crystal & case & method & remark & result \\
\hline
gas-phase ion-pair formation e⁻ + 1-C4F8 → CF2CFCF2CF2⁺ + F⁻ + e⁻ & parent molecule: octafluoro-1-butene & r2SCAN-D4//ωB97X-D3(BJ) & not checked against measurements & reaction threshold energy from thermochemistry at 0 K 10.40 eV \\
H adatom on Ru(0001) precovered with 5.9 N atoms per nm² & lateral cell area: 1.02 nm² & rev-vdW-DF2 & this method missed its lab check on clean surfaces & formation energy referenced to gas-phase H₂ -0.44 eV; weakening of adsorption relative to the clean surface (positive if weaker) 0.18 eV \\
a-InGaZnO₄ model prepared by cooling at 270 K/ps & O atom (bonded to 2 Ga and 2 Zn; 3.63 Å from the defect) at an O vacancy (charge 0; the missing O was bonded to 1 In and 2 Zn; nearest metals Zn at 1.7 Å, Zn at 1.7 Å, In at 2.5 Å, Ga at 3.6 Å and Zn at 3.6 Å) & LAK on r2SCAN geometries & such values missed their lab check; a learned potential made the glass; the sign means little, as η is near 1 & ¹⁷O quadrupole coupling constant (C_Q) 3.75 MHz \\
hydroxylated α-Al₂O₃(0001) surface with 15.3 bridging OH groups per nm² & surface O atom (bonded to 2 Al, and to Al of the adsorbate; level with the adsorbate-free surface's top heavy atom; one of 2 alike) beside the adsorbed product of the step O-H* + O-AlMeCl* → (O)2AlCl* + CH4 (earlier: AlMe2Cl monomer binds at O-H and loses Me as CH4), areal coverage of 0.73 per square nanometer & PBEsol ΔSCF on r2SCAN+rVV10 geometries & its lab check passed, but had no case like this; the product may have lower forms & O 1s core-level binding energy (CLBE, from the surface's pre-adsorption vacuum level, aligned to one measured peak) 534.32 eV; binding energy offset of the oxygen 1s photoemission peak from the substrate's own peak -0.02 eV \\